fcc Pd(111) deposited on trigonal Sb2Te(0001) was studied in r²SCAN+rVV10, where its work of separation W_sep equals 2.21 J m⁻², its shortest interatomic distance across the interface equals 2.46 Å and its ΔΦ (Pd relative to Sb2Te) equals 0.904 eV.